Calculated properties

hexagonal Pd2Ge in P-62m | GGA-PBEsol | density of states within about 0.4 eV of the Fermi level 0.232 states/eV per atom